According to harmonic transition-state theory on optB88-vdW//rev-vdW-DF2, the decomposition of surface-bound HCOOH to surface-bound CHOH and O on Mo(321) with 9.0 coadsorbed CO per nm² (1.11 nm² cell) (remark: the same calculation in rev-vdW-DF2 missed its lab check on clean surfaces' barriers; the layer has a lower arrangement that the search missed; the barrier may be too high, as the path starts above the reactants' lowest state; the layer rearranges into a higher form than its reference, and a lower one may exist; the search may have missed a lower arrangement of the layer; any barrier to entering the layer is left out) has a log10 of the reaction probability per collision from the gas (300 °C, if the layer doesn't block it) of 0.0.